crystal; space group; functional; remark; result
MoGeO2; C2/m; HSE06 hybrid DFT; doubtful; DOS within ~0.4 eV of E_F 0.292 states/eV per atom
SrZnC2O6; R-3; DFT (PBEsol); -; "min. optical phonon freq. at Γ (imag. as negative) 82.17 cm-1; relative permittivity ε_r (electronic contribution, averaged over directions) 3.055; orientationally averaged refractive index in the long-wavelength limit 1.748; Δn (n_e − n_o) -0.216"
ZnIn2; Cmmm; optB88-vdW; doubtful: it includes the strain energy of another functional's geometry; formation enthalpy 0.10 eV atom⁻¹
Mg2Cd4S5Se; Pmm2; BEEF-vdW; -; formation enthalpy -0.84 eV atom⁻¹